Simulation summary

Task: estimate the r2SCAN+rVV10 result for a short-circuited Mo(110)/wurtzite ZnO(0001)/Mo(110) capacitor (8 cation planes thick, bcc Mo strained to fit the film, single domain, planes counted from the interface that the polarization points away from) (remark: not checked against measurements; an interface reacted).
Answer: DOS at the Fermi level in cation layer 1 0.048 per eV per cation, DOS at the Fermi level in cation layer 2 0.012 per eV per cation, DOS at the Fermi level in cation layer 3 0.015 per eV per cation, DOS at the Fermi level in cation layer 4 0.015 per eV per cation, DOS at the Fermi level in cation layer 5 0.013 per eV per cation and DOS at the Fermi level in cation layer 6 0.0090 per eV per cation

Q: What does r2SCAN+rVV10 give for tetragonal (P4mm) PbTiO₃(001) sandwiched between short-circuited Rh(001) electrodes (16 cation planes thick, ending in TiO2 below and PbO above, fcc Rh strained to fit the film, abrupt single-domain model, polarized toward the top interface, planes counted from the interface that the polarization points away from) (remark: not checked against measurements)?
A: The DOS at the Fermi level in cation layer 1 is 0.089 per eV per cation, the DOS at the Fermi level in cation layer 2 is 0.0041 per eV per cation, the DOS at the Fermi level in cation layer 3 is 0.0015 per eV per cation, the DOS at the Fermi level in cation layer 4 is 0.00017 per eV per cation, the DOS at the Fermi level in cation layer 5 is 5.2e-05 per eV per cation and the DOS at the Fermi level in cation layer 6 is 7.8e-06 per eV per cation.

Task: estimate the r2SCAN+rVV10 result for a short-circuited MIM structure (insulator: wurtzite ZnO(0001), electrodes: RhAl(110)) (8 cation planes thick, CsCl-type RhAl strained to fit the film, abrupt single-domain model, planes counted from the interface that the polarization points away from) (remark: not checked against measurements; the electrode is strained by up to 6.0%).
Answer: DOS at the Fermi level in cation layer 1 0.026 per eV per cation, DOS at the Fermi level in cation layer 2 0.0048 per eV per cation, DOS at the Fermi level in cation layer 3 0.0020 per eV per cation, DOS at the Fermi level in cation layer 4 0.0010 per eV per cation, DOS at the Fermi level in cation layer 5 0.00054 per eV per cation and DOS at the Fermi level in cation layer 6 0.00077 per eV per cation

Task: estimate the r2SCAN+rVV10 result for FE Hf₀.₅Zr₀.₅O₂(111) (Pca2_1) between (111)-oriented platinum plates with no voltage across them (6 cation planes thick, ordered alloy, fcc Pt strained to fit the film, abrupt single-domain model, polarization counted from cubic fluorite, polarized from bottom to top, with one O vacancy just under cation plane 3 from the bottom (by its place in the cubic fluorite), on a site that is fourfold in the bulk, one per 45 Å², neutral cell, planes counted from the interface that the polarization points away from) (remark: not checked against measurements; an electrode reconstructed).
Answer: DOS at the Fermi level in cation layer 1 0.050 per eV per cation, DOS at the Fermi level in cation layer 2 0.0034 per eV per cation, DOS at the Fermi level in cation layer 3 0.00014 per eV per cation, DOS at the Fermi level in cation layer 4 0.00014 per eV per cation, DOS at the Fermi level in cation layer 5 0.0026 per eV per cation and DOS at the Fermi level in cation layer 6 0.043 per eV per cation

Q: What does r2SCAN+rVV10 give for a shorted FeCAP made of (111)-oriented Pca21 HfO₂ and Ru(0001) electrodes (6 cation planes thick, hcp Ru strained to fit the film, abrupt single-domain model, polarization counted from cubic fluorite, with 1/2 O removed and 1/2 F added for each outermost cation at its top interface, polarized away from the top interface, planes counted from the interface that the polarization points away from) (remark: not checked against measurements)?
A: The DOS at the Fermi level in cation layer 1 is 0.11 per eV per cation, the DOS at the Fermi level in cation layer 2 is 0.0053 per eV per cation, the DOS at the Fermi level in cation layer 3 is 0.00030 per eV per cation, the DOS at the Fermi level in cation layer 4 is 0.00036 per eV per cation, the DOS at the Fermi level in cation layer 5 is 0.0065 per eV per cation and the DOS at the Fermi level in cation layer 6 is 0.14 per eV per cation.

Task: estimate the r2SCAN+rVV10 result for a short-circuited bottom SrRuO₃(001) (SrO-terminated) / tetragonal P4mm BaTiO₃(001) / top Au(001) capacitor (17 cation planes thick, ending in TiO2, cubic perovskite SrRuO3 and fcc Au strained to fit the film, abrupt single-domain model, polarized away from the top interface, planes counted from the interface that the polarization points away from) (remark: not checked against measurements).
Answer: DOS at the Fermi level in cation layer 1 0.051 per eV per cation, DOS at the Fermi level in cation layer 2 0.0024 per eV per cation, DOS at the Fermi level in cation layer 3 0.0046 per eV per cation, DOS at the Fermi level in cation layer 4 4.7e-05 per eV per cation, DOS at the Fermi level in cation layer 5 0.00033 per eV per cation and DOS at the Fermi level in cation layer 6 2.3e-06 per eV per cation

Task: estimate the r2SCAN+rVV10 result for a shorted capacitor of wurtzite Al0.67Sc0.33N (0001) between Pt(111) electrodes (8 cation planes thick, ordered alloy with zigzag chains of the rarer cation, fcc Pt strained to fit the film, abrupt single-domain model, polarized from bottom to top, with one N moved from the film's outermost layer into the electrode at the bottom interface, one per 55 Å², neutral cell, planes counted from the interface that the polarization points away from) (remark: not checked against measurements; an electrode reconstructed).
Answer: DOS at the Fermi level in cation layer 1 0.020 per eV per cation, DOS at the Fermi level in cation layer 2 0.0028 per eV per cation, DOS at the Fermi level in cation layer 3 0.00034 per eV per cation, DOS at the Fermi level in cation layer 4 8.3e-05 per eV per cation, DOS at the Fermi level in cation layer 5 0.00032 per eV per cation and DOS at the Fermi level in cation layer 6 0.00080 per eV per cation

Q: What does r2SCAN+rVV10 give for a shorted FeCAP made of (001)-oriented Pca21 ZrO₂ and Mo(110) electrodes (8 cation planes thick, bcc Mo strained to fit the film, abrupt single-domain model, polarization counted from cubic fluorite, with 1/2 O added and 1/2 H added for each outermost cation at its top interface, polarized toward the top interface, planes counted from the interface that the polarization points away from) (remark: not checked against measurements)?
A: The DOS at the Fermi level in cation layer 1 is 0.081 per eV per cation, the DOS at the Fermi level in cation layer 2 is 0.0049 per eV per cation, the DOS at the Fermi level in cation layer 3 is 0.00027 per eV per cation, the DOS at the Fermi level in cation layer 4 is 2.6e-05 per eV per cation, the DOS at the Fermi level in cation layer 5 is 2.6e-05 per eV per cation and the DOS at the Fermi level in cation layer 6 is 0.00032 per eV per cation.

Q: What does r2SCAN+rVV10 give for a short-circuited Mo(110)/wurtzite Al₀.₆₇Sc₀.₃₃N(0001)/Mo(110) capacitor (8 cation planes thick, ordered alloy with zigzag chains of the rarer cation, bcc Mo strained to fit the film, abrupt single-domain model, with Ru in place of the metal of the electrode's first plane at its top interface, polarized away from the top interface, planes counted from the interface that the polarization points away from) (remark: not checked against measurements; an electrode reconstructed)?
A: The DOS at the Fermi level in cation layer 1 is 0.024 per eV per cation, the DOS at the Fermi level in cation layer 2 is 0.0038 per eV per cation, the DOS at the Fermi level in cation layer 3 is 0.00038 per eV per cation, the DOS at the Fermi level in cation layer 4 is 9.3e-05 per eV per cation, the DOS at the Fermi level in cation layer 5 is 0.00027 per eV per cation and the DOS at the Fermi level in cation layer 6 is 0.0014 per eV per cation.

Task: estimate the r2SCAN+rVV10 result for a shorted FeCAP made of (001)-oriented Pca21 Hf₀.₅Zr₀.₅O₂ and W(110) electrodes (8 cation planes thick, ordered alloy, bcc W strained to fit the film, abrupt single-domain model, polarization counted from cubic fluorite, polarized from bottom to top, with one added H atom between cation planes 2 and 3 from the bottom, one per 79 Å², neutral cell, planes counted from the interface that the polarization points away from) (remark: not checked against measurements).
Answer: DOS at the Fermi level in cation layer 1 0.12 per eV per cation, DOS at the Fermi level in cation layer 2 0.0078 per eV per cation, DOS at the Fermi level in cation layer 3 0.00041 per eV per cation, DOS at the Fermi level in cation layer 4 3e-05 per eV per cation, DOS at the Fermi level in cation layer 5 5.5e-05 per eV per cation and DOS at the Fermi level in cation layer 6 0.00062 per eV per cation

Q: What does r2SCAN+rVV10 give for FE Hf₀.₅Zr₀.₅O₂(111) (Pca2_1) between (111)-oriented iridium plates with no voltage across them (6 cation planes thick, ordered alloy, fcc Ir strained to fit the film, abrupt single-domain model, polarization counted from cubic fluorite, polarized from bottom to top, with one O vacancy just under cation plane 6 from the bottom (by its place in the cubic fluorite), on a site that is threefold in the bulk, one per 45 Å², neutral cell, planes counted from the interface that the polarization points away from) (remark: not checked against measurements; the vacancy moved to another sort of site, and these values are for that one)?
A: The DOS at the Fermi level in cation layer 1 is 0.051 per eV per cation, the DOS at the Fermi level in cation layer 2 is 0.0031 per eV per cation, the DOS at the Fermi level in cation layer 3 is 0.00018 per eV per cation, the DOS at the Fermi level in cation layer 4 is 0.00022 per eV per cation, the DOS at the Fermi level in cation layer 5 is 0.0046 per eV per cation and the DOS at the Fermi level in cation layer 6 is 0.091 per eV per cation.